Within r²SCAN, GaMnNi [P6₃/mmc] is found to have a lowest optical phonon at the zone centre (negative if imaginary) of 98.34 cm⁻¹.